Calculated properties

At the r2SCAN+rVV10 with HSE06 band edges level, the YCrO₃ (110)/MgCN₂ (011̄2) interface shows a VBO (YCrO₃ relative to MgCN₂) of -0.20 eV and a CBO (YCrO₃ relative to MgCN₂) of -0.79 eV. According to r2SCAN+rVV10 with HSE06 band edges, the AlGaAs₂ (100) [zincblende (110)]/MgMoN₂ (101̄2) interface has a VBO (AlGaAs₂ relative to MgMoN₂) of -0.47 eV and a CBO (AlGaAs₂ relative to MgMoN₂) of 0.00 eV.